Calculated properties

compound & case & theory & electron affinity [eV] \\
\hline
β-germanium nitride(0001) & 4.6 Å slab & DFT-r2SCAN & 5.57 \\